DFT (PBEsol) gives an isolated Mo adatom on Ru(0001) with 25% Ni in the top layer (remark: not checked against measurements; the added element's arrangement is assumed) a lowest-barrier direction's hop activation energy of 0.781 eV.

RPBE predicts that an isolated Ru adatom on Cu(100) with 25% Pd in the top layer (remark: not checked against measurements; the added element's arrangement is assumed) has a lowest-barrier direction's hop activation energy of 0.807 eV and an energy barrier for the exchange mechanism with a surface atom of 0.595 eV.

r2SCAN+rVV10 gives one Co atom adsorbed on the Mo(110) slab with an applied equibiaxial tensile strain of 3% (remark: not checked against measurements; functionals disagree on its spin) a lowest-barrier direction's hop activation energy of 0.416 eV.